Computed values

Calculations on orthorhombic silica in Pna2_1, #33 with G₀W₀@r²SCAN yield a calculated least direct gap by G0W0 with spin-orbit coupling of 9.73 eV and a calculated excess of the least direct gap over the band gap by G0W0 with spin-orbit coupling of 0.00 eV.

With G₀W₀@r²SCAN, we obtain for trigonal calcium magnesium nitride in P-3m1, #164 a calculated least direct gap by G0W0 with spin-orbit coupling of 3.77 eV and a calculated excess of the least direct gap over the band gap by G0W0 with spin-orbit coupling of 0.00 eV.

With G₀W₀@r²SCAN (with r²SCAN's spin-orbit coupling added), we obtain for Ca4Bi2O9 in P-3c1 a calculated least direct gap by G0W0 with spin-orbit coupling of 3.69 eV and a calculated excess of the least direct gap over the band gap by G0W0 with spin-orbit coupling of 0.07 eV.